Computed values

Compound; Symmetry; Method; Nb–S nearest-neighbor distance [angstrom]; Pb–S nearest-neighbor distance [angstrom]; K–S nearest-neighbor distance [angstrom]
K3Pb2NbS6 (potassium lead niobium sulfide); #12; r²SCAN+rVV10; 2.50; 2.90; 3.06